O2/α-Al2O3(1-102) (clean surface), adsorbed without dissociation, 0.82/nm² by RPBE-D3//r2SCAN+rVV10 (remark: not checked against measurements) → adsorption energy (negative if bound) -0.15 eV
AlH2(acetylacetonate) adsorbed on Al-terminated NiAl(100), acac: acetylacetonate by RPBE//rev-vdW-DF2 (remark: the same calculation in rev-vdW-DF2 missed its lab check; a bond is so stretched that an adsorbate may be little more than its pieces) → adsorption energy E_ads (negative = bound) -1.98 eV, formation energy taking Al(s), CH4(g), H2O(g) and H2(g) as the reference states 3.20 eV